First-principles data

- GaFeCsF6 (#149), neutral Ga self-interstitial (Ga_i), 27-atom cell: HSE06 hybrid DFT (remark: doubtful) computed largest eigenvalue gap in the neighborhood of the Fermi level 3.044 eV
- AuSc5Mg4 (#123), neutral Mg vacancy defect (Vac_Mg) (8-fold site), 40-atom cell: r²SCAN+SOC electronic DOS in a window of about ±0.4 eV centered on the Fermi energy 0.981 states/eV per atom
- GaRu4Sc5 (#123), Cd replacing Ga (Cd_Ga), 1 in 4: r2SCAN meta-GGA a 3.233 angstrom, c-axis length 16.23 angstrom, ⟨d⟩ from the doped site to its 14 NNs 3.092 angstrom, relative change in volume per atom 0.930 %
- Cd2Cs2OSe2 (#12): r²SCAN+D4 formation energy from the elements -1.20 eV/atom
- GeAsSe, Si replacing As (Si_As) in a sheet, 1 in 12: HISS (remark: doubtful: the k-mesh, or the interpolation on it, may be too coarse) electron work function 5.46 eV
- ordered Rb2K4Sb0.5As0.5Bi (#44): SCAN+rVV10 (remark: doubtful: it includes the strain energy of another functional's geometry) Rb2K4SbBi–Rb2K4AsBi mixing energy (P-6m2 endmembers as reference) -0.306 meV atom⁻¹
- CrTe3Se8 (#164): rev-vdW-DF2 electronic DOS in a window of about ±0.4 eV centered on the Fermi energy 0.372 states/eV per atom, degree of spin polarisation around E_F 49.17 %, G_H 18.36 GPa, Young's modulus (Voigt–Reuss–Hill average) 46.93 GPa, elastic modulus C11 89.70 GPa, elastic modulus C12 28.73 GPa
- TiAg2K2Se4 (#21), Ca replacing K (Ca_K), 1 in 8: r2SCAN meta-GGA net μ_spin per cell 1 Bohr magnetons, maximum local spin moment 0.383 Bohr magnetons
- trigonal BaSi2 (P-3m1): r2SCAN meta-GGA electronic DOS in a window of about ±0.4 eV centered on the Fermi energy 0.293 states/eV per atom
- Na4Al2Sc2Te3Se5 (Cm): r2SCAN meta-GGA formation energy from the elements -1.31 eV/atom
- Sc2Se, slab model of the (100) surface, about 7 Å thick, with In for the outermost Sc: HSEsol computed VBM–CBM gap 0.00 eV
- Al2CuRh (#225), neutral Rh vacancy defect (Vac_Rh), 32-atom cell: TM electronic DOS in a window of about ±0.4 eV centered on the Fermi energy 0.381 states/eV per atom